First-principles data

r²SCAN+rVV10 run on CuAu-ordered copper indium disulfide finished: magnetic moment = 0.00 μB/atom
r²SCAN run on NaCaPdH6 (F-43m) finished: magnetic moment = 0.00 μB/atom